* Sc4Zn3Ga [R-3m]: r2SCAN 3d-projected local density of states at the Fermi level per eV per scandium atom 1.24, 3d-projected local density of states at the Fermi level per eV per zinc atom 0.022, 4s-projected local density of states at the Fermi level per eV per gallium atom 0.008, 4p-projected local density of states at the Fermi level per eV per gallium atom 0.16
* C20H15OPS2 [P-1]: r²SCAN+rVV10 electron density-of-states effective mass 3.4 m₀, effective conduction band density of states (300 K) 1.6e+20 cm^-3, energy difference between the first and second conduction bands 0.28 eV, effective hole mass 6.1 m₀, hole density-of-states effective mass 8.0 m₀, valence band effective density of states Nv at room temperature 5.7e+20 cm^-3
* sodium strontium aluminum antimonide (Na3Sr3AlSb4) [P63mc]: r²SCAN+rVV10 average Bader volume of Na 11.7 Å^3, average Bader volume of Sr 21.6 Å^3, average Bader volume of Al 10.4 Å^3, average Bader volume of Sb 60.3 Å^3
* cadmium manganese plutonium oxide (Cd2MnPuO6) [R-3]: r²SCAN+U calculated minimum direct energy gap 0.89 eV, calculated Eg (with SOC) 0.60 eV
* CoSb2O6 [P42/mnm]: r²SCAN+U mean local plus induced spin moment per Co atom 3 μ_B
* calcium tantalum platinum silicide (Ca2TaPt3Si4) [P-4m2]: r2SCAN cell volume per atom 17.9 Å3/atom
* C3H6N10O [P21/c]: r²SCAN+rVV10 valence-band separation Ev1 − Ev2 0.00 eV
* Y4RuZn3 intermetallic [P4/mmm]: r2SCAN 4d-projected local density of states at the Fermi level per eV per yttrium atom 0.91, 4d-projected local density of states at the Fermi level per eV per ruthenium atom 0.42, 3d-projected local density of states at the Fermi level per eV per zinc atom 0.017